DFT results

| Crystal | Space group | System | Functional | Remark | Result | observed |
|---|---|---|---|---|---|---|
| bare Ir(111) | - | surface Ir atom (bonded to 9 Ir, and to O of the adsorbate; 0.1 Å above the adsorbate-free surface's top heavy atom) beside intact adsorbed HCOOH, coverage 0.98 per nm² | PBEsol ΔSCF on r²SCAN+rVV10 geometries | - | core-level Ir 4f7/2 binding energy (from the Fermi level, calibrated to one measured line) 60.69 eV; core-level Ir 4f7/2 binding-energy shift (relative to the substrate's own line) -0.12 eV | - |
| gas-phase dissociative electron attachment e⁻ + Ta(NEt)F3 → TaF3⁻ + NEt | - | - | r²SCAN-D4//ωB97X-D3(BJ) | not checked against measurements | thermochemical threshold energy at 0 K 5.09 eV | - |
| gas-phase reaction Rh(hfac)(CO)2 → Rh(hfac)(CO) + CO | - | hfac: hexafluoroacetylacetonato | ωB97M(2)//PBE0-D3(BJ) | not checked against measurements | bond dissociation enthalpy at 298 K 225.4 kJ/mol | - |
| aqueous cleavage of the As-O bond of As(OH)2-OAs(OH)2 (a cluster model of the native oxide of a III-V compound of As) by OH⁻ | - | 3 further explicit waters, etchant at 1 mol/L, a second alternative to the lowest path found, dissociative path | LC-ωPBE-D3(BJ)/SMD//B3LYP-D4 | this method missed its lab check; rough, as a constrained structure stands in for a saddle | Gibbs energy barrier at 25 °C (largest rise from the reactants or any minimum reached first) 71.2 kJ/mol | - |
| Al_W defect in an MIM stack of amorphous SiO2 between W(110) electrodes with an excess of 1.8 O/nm² | - | topmost electrode plane facing the oxide at interface 1, 2 O + 8 W ligands, N_s = 8.8×10¹³ cm⁻² | hybrid DFT (HSE06) | one site in one model | Bader charge of the Al atom 1.62 e | - |
| Si | - | complex formed by substitutional arsenic and the carbon interstitial (As_Si–C_i), net spin moment: 1 μB for charge 0, 0 μB for charge -1 | hybrid DFT (HSE06) | it has rearranged away from the named sites; from an extrapolated curve; such barriers missed their lab check, and real ones can be far lower | classical capture barrier from the configuration-coordinate curves (hole capture at charge -1) 1.90 eV | - |
| PtSi | #62 | (101) facet, outer planes as cut: Si/Si/Si/Pt at depths of 0.0/0.8/1.5/1.6 Å, axes: 5.7 × 3.6 × 6.0 Å | r²SCAN+rVV10//rev-vdW-DF2 | not checked against measurements | work function 4.56 eV | PtSi (Pnma): work function = 5.4 eV (300 K) |
| nitrogen substituting for oxygen in amorphous indium gallium oxide with In:Ga = 1:2 | - | on a threefold-coordinated O site with Ga (1.81, 1.86 Å) and In (2.06 Å) neighbors in the pristine host | DFT (r2SCAN) | a learned potential made the glass; not checked against measurements, and a related check on crystals missed; one site in one model | reaction energy of filling the O vacancy (negative if favourable) (from ½N2, charge 0 when empty and -1 when filled, Fermi level at the conduction band minimum) 0.52 eV; reaction energy of filling the O vacancy (negative if favourable) (from ½N2, charge +2 when empty and -1 when filled, Fermi level at the conduction band minimum) -0.07 eV | - |
| gaseous In(CF3)⁻ | - | doublet, anion of: (trifluoromethyl)indium | ωB97X-D3(BJ) | - | zero-point energy 0.313 eV; lowest harmonic wavenumber 113 cm-1; highest harmonic wavenumber 1107 cm-1 | - |
| N-substituted o-Hf0.5Zr0.5O2 (Pca2₁, polar) with N on 3.12% of anion sites and compensating vacancies on 1.56% of O sites | - | biaxially strained (0%) (001) film, one Hf16Zr16O61N2 special quasi-random supercell, monodomain state, direction 1 the long axis and direction 3 the polar axis, with P measured from fluorite | r²SCAN+rVV10 | not checked against measurements | elastic constant C44 88 GPa; elastic constant C55 89 GPa; elastic constant C66 123 GPa | - |
| ion-pair dissociation of gaseous Au(OH) into Au⁺ and OH⁻ by electron impact | - | - | r²SCAN-D4//ωB97X-D3(BJ) | not checked against measurements | thermochemical threshold energy at 0 K 10.47 eV | - |
| the gas-phase dissociative electron attachment e⁻ + AuMe(N2) → Au(N2) + CH3⁻ | - | - | CCSD(T)//ωB97X-D3(BJ) | not checked against measurements; a ligand is only loosely held, with no true bond | thermochemical threshold energy at 0 K 3.15 eV | - |